Formula & Space group & System & Functional & Remark & Result \\
\hline
ordered NiGe0.5Si0.5 & #31 & - & SCAN & doubtful: it includes the strain energy of another functional's geometry & formation energy -0.43 eV/atom \\
CdGeSe2 & #99 & - & r2SCAN meta-GGA & doubtful: it includes the strain energy of another functional's geometry & formation energy -0.08 eV/atom \\
Ba3Mo4O16Sr & #1 & biaxially strained by -0.75% in the (010) plane & DFT (PBEsol) & - & volume 15.7 Å³/atom \\
ordered SnS0.5Se1.5 & - & free-standing 2D crystal & DFT (PBEsol) & - & ionization energy 6.08 eV \\
ordered Zr0.25Ti0.75Si & #11 & [010] axis strained uniaxially by +2.25% & WC & - & calculated band gap 0.00 eV \\
HfZr3O8 & Immm & - & SevenNet-l3i5 (machine-learned potential) & - & shear modulus (Hill average) 87.27 GPa; Young's modulus (Hill average) 228.4 GPa \\
CoCuSeTe & - & free-standing 2D crystal & rSCAN & - & formation energy -0.08 eV/atom \\
AlGaIn6N8 & #6 & - & PET-OMAD-S (machine-learned potential) & - & lowest optical phonon at the zone centre (negative if imaginary) 62.63 cm⁻¹ \\
Co2Ge2La & #139 & - & DFT (PBE) & - & volume 17.3 Å³/atom \\
O7TaY3 & #63 & biaxially strained by +2% in the (001) plane & HSE06@PBE & - & calculated band gap 5.42 eV \\
ordered In0.8Al0.2P & #160 & - & r2SCAN meta-GGA & - & density 4.324 g/cm³; mean distance to the nearest neighbour 2.493 Å; lattice constant a 4.113 Å; lattice constant c 50.42 Å; mean distance from the P site to its 4 nearest neighbours 2.520 Å \\
Cu3O4V & #121 & +3% uniaxial deformation along [100], cell otherwise fixed & DFT (PBE) & - & energy relative to the unstrained cell 3.750 meV/atom; uniaxial stress, positive in tension 3.695 GPa \\